Simulation summary

formula & space group & method & shear elastic modulus [GPa] & E-modulus [GPa] & Poisson's ratio ν & calculated density [g/cm^3] & bulk modulus of elasticity [GPa] & universal elastic anisotropy index \\
\hline
Ta2PtAl3 & P63/mmc & r2SCAN & 120 & 299 & 0.24 & 11.5 & 192 & 0.01 \\
AlSbO3 & R-3 & r2SCAN+rVV10 & 35.4 & 85.5 & 0.21 & 4.70 & 24.4 & 8.7 \\